Within DFT-r2SCAN, Cs2NaO4P (space group P21/m, #11) is found to have a hole effective mass along b of 5.5 m₀, an effective mass of holes at 7° to the bc-plane normal of 8.7 m₀ and a m* of holes at 7° from the c-axis of 26 m₀.
Within DFT-r2SCAN, HfS5Sr2Zn (space group Cmc21, #36) is found to have an effective hole mass along the crystallographic c axis of 0.78 m₀, an a-axis hole mass mh,a of 1.0 m₀ and a hole effective mass along b of 1.7 m₀.
Within DFT-r2SCAN, NaNdCu2F8 (space group I422) is found to have an in-plane (ab) hole effective mass of 27 m₀.
double perovskite strontium yttrium tantalate was studied in DFT-r2SCAN, where its a-axis hole mass mh,a equals 5.6 m₀, its effective hole mass along the ab-plane normal equals 6.9 m₀ and its hole effective mass along b equals 8.6 m₀.
Rb2S4SrZn2 (space group C2/m, #12) was studied in r²SCAN+rVV10, where its hole effective mass along b equals 0.43 m₀, its valence-band hole effective mass at an angle of 10° to the reciprocal axis c* equals 8.3 m₀ and its effective mass of holes at 10° to the a-axis equals 18 m₀.
ClN3Nd6S4 (space group Pnma, #62) was studied in DFT-r2SCAN, where its hole effective mass along b equals 2.9 m₀, its a-axis hole mass mh,a equals 26 m₀ and its effective hole mass along the crystallographic c axis equals 26 m₀.
Au2Cs2K2O (space group C2/m, #12) was studied in DFT-r2SCAN, where its hole effective mass along b equals 2.5 m₀ and its effective hole mass along the crystallographic c axis equals 13 m₀.
Within DFT-r2SCAN, beta-BaO8P2Zr is found to have an in-plane (ab) hole effective mass of 8.1 m₀ and an effective hole mass along the crystallographic c axis of 6.8 m₀.